First-principles data

Compound  Space group  System  Theory  Calculated min. direct gap [eV]
copper diphosphide  P2_1/c  +1% biaxial strain in the (010) plane, other dimensions held  DFT-LDA  0.823